r2SCAN meta-GGA predicts that a Ga atom (bonded to 4 O; 2.96 Å from the defect) at interstitial H (charge -1; as a hydroxyl; nearest metals In at 2.5 Å, In at 2.7 Å, Zn at 2.7 Å, In at 2.8 Å and Ga at 3.0 Å) in In-Ga-Zn oxide (amorphous, 2:1:1 metal atomic ratio) (remark: such values missed their lab check; a learned potential made the glass; metals trap two of the electrons, and in HSE06 such forms are almost never as stable as charge +1; includes a lasting rearrangement of the glass) has a gallium-71 quadrupolar coupling C_Q of -12.8 MHz and an EFG asymmetry parameter η of 0.59.
ωB97M(2)//PBE0-D3(BJ) predicts that the gas-phase reaction V(NMe2)4 + HF → VF(NMe2)3 + HNMe2 (remark: not checked against measurements; the reactants first form a complex; the barrier from the reactants' complex may be much higher) has a HTS − ΣH(separated reactants) at 298 K, one step of -36.1 kJ mol⁻¹.
r2SCAN meta-GGA gives the 13 O atoms (those within 4 Å of the defect) at an O vacancy (charge +2; the missing O was bonded to 2 In and 2 Ga; nearest metals Ga at 2.0 Å, In at 2.4 Å, In at 3.0 Å, Ga at 3.1 Å and In at 3.3 Å) in amorphous indium-gallium oxide (1:5 In:Ga) (remark: not checked against measurements; a learned potential made the glass; includes a lasting rearrangement of the glass; without the cell's charged background, about 0.2 eV higher per unit of positive charge) an initial-state ⟨EB(defect) − EB(no defect)⟩ for the O 1s level of the same atoms of 0.27 eV.
r2SCAN+rVV10 gives EtCOOH adsorbed on Ru(0001), with a quarter layer of O in hcp hollows (2×2) (non-dissociative adsorption, θ = 0.99 nm⁻²) (remark: not checked against measurements) an adsorption energy, defined as E(adsorbate/surface) − E(surface) − E(free adsorbate) of -1.48 eV.
rev-vdW-DF2//r2SCAN+rVV10 gives (1-ethyl-1,4-cyclohexadiene)(ethylbenzene)ruthenium adsorbed on a full inhibitor layer of butylphosphonic acid (bound by BuPO3H2 → PC4H10O3* + ½ H2; 5.6 per nm²) on pristine TiN(100) (1.78 nm² supercell) (remark: not checked against measurements; its electronic state is in doubt) a molecular E_ads, negative for exothermic adsorption of -0.45 eV.
rev-vdW-DF2 gives a single Ge-for-Si substitution 3.0 Å under the mixed Co–Si termination of CoSi(100) a signed vertical distance of Ge above the clean slab's top atoms of -2.95 Å, a Ge offset from the lattice site of 0.03 Å, a distance from the germanium atom to its nearest cobalt neighbor of 2.34 Å, a distance from the germanium atom to its nearest silicon neighbor of 2.73 Å, a Bader charge on Ge of 0.19 e and a largest atomic displacement in the host lattice of 0.07 Å.
r2SCAN+rVV10 predicts that the reaction C4H10O3P* + H2O → BuPO3H2 + OH* at a full inhibitor layer of butylphosphonic acid (bound by BuPO3H2 → PC4H10O3* + ½ H2; 5.4 per nm²) on bare Cu(111) (1.48 nm² cell) (remark: other bonds change too) has a dTS(H–O) of the bond formed in the reaction of 1.00 Å, a dTS(O–H) of the bond cleaved in the reaction of 1.68 Å, a smallest of the 4 scissile oxygen–copper bond distances at the transition state of 2.11 Å, a longest of the 4 scissile O–Cu bond lengths in the TS geometry of 2.47 Å, a lower limit on the imaginary-mode wavenumber at the TS of 163 cm^-1 and a ZPE(TS) − ZPE(separated reactants) of 0.02 eV.
detailed balance with unit sticking on r2SCAN+rVV10//rev-vdW-DF2 predicts that Al(CH3)Cl2* on Al/Ir-terminated IrAl(110) (remark: the same calculation in rev-vdW-DF2 missed its lab check on binding energies) has a log10 of the desorption rate constant in s⁻¹ at 200 °C of -4.8, a log10 of the desorption rate constant in s⁻¹ at 300 °C of -1.0 and a log10 of the desorption rate constant in s⁻¹ at 400 °C of 1.6.
transition-state theory on HSE06-D3(BJ)//r2SCAN+rVV10 gives the reaction O-H* + Ru(EtCp)2 → O-Ru(EtCp)* + EtCpH (Ru(EtCp)2 = bis(ethylcyclopentadienyl)ruthenium) on a-Al2O3 (7.2 OH/nm²) (in-plane cell area 1.11 nm², pressure of the gas 10 Pa) (remark: r2SCAN+rVV10 missed its lab check on sticking probabilities; includes a surface proton's move; one patch of a glass that a learned potential made; the slab has a lower form) an activation energy for reaction out of the adsorbed state from the Arrhenius equation at 250 °C of 2.19 eV and a log10 of the forward rate constant from the adsorbed state (s⁻¹) at 250 °C of -9.6.
rev-vdW-DF2 gives CH3CCH adsorbed on Al/Co-terminated CoAl(110) a zero-point energy change on adsorption (ΔZPE) of 0.06 eV, a q_ads (Bader) of -1.24 e, an adsorption-induced work function change at a coverage of one adsorbate per 0.91 nm² of -0.59 eV and an upper end of the adsorbate's harmonic vibrational spectrum of 2993 cm^-1.
r2SCAN meta-GGA gives Si at the coincidence interface of Al(111) with Ti-terminated TiN(111) (substituting on the most compressed Al site, one solute atom per 0.90 nm², matched at 13:12 surface cells, rotated by 16.1°, TiN strained by -1.7% and -1.7%) (remark: not checked against measurements; an idealized interface, with no sites tried inside the TiN) a solute binding energy relative to a substitutional site in bulk Al, negative if bound of -0.10 eV.
r2SCAN+rVV10 with PBEsol's Born charges and ε∞ predicts that SrTiO3 in the perovskite structure with 1 La and 1 Al substituting for Sr and Ti, respectively, per 4 f.u. ((001) film, +3% biaxial misfit strain, most stable of the configurations tested, P1 phase, pseudocubic frame with a ≤ b, mechanically clamped single domain at 0 K) (remark: this method missed its lab check; for one orientation of the dopants; the cell is polar, so this may be a frozen ferroelectric's response; omits the quantum motion that keeps real SrTiO3 non-polar) has an average static dielectric constant of 72.5, an out-of-plane static κ of 44.4, a static dielectric constant along a of 85.9, a static dielectric tensor component εbb of 87.2 and a static permittivity εc of 44.4.